r²SCAN predicts that PbCu3O6 [C2/m, monoclinic] has a compression modulus of 73 GPa.

r²SCAN gives a (001)-oriented SrLuCuS3 surface [Cmcm, orthorhombic] a surface formation energy of 0.74 J/m^2.

r²SCAN+rVV10, against HSE06's band edges predicts that P on S's site in C2N2SeS2 [Pnma] has a deepest defect energy level (above the VBM or below the CBM, whichever is closer) of 1.00 eV, a donor level below the CBM of 2.19 eV and a dopant acceptor ionisation energy from the valence-band edge of 2.16 eV.

r²SCAN gives Fe5CoGa2 [Pbam, orthorhombic] a magnetic moment per atom of 1.78 μB/atom.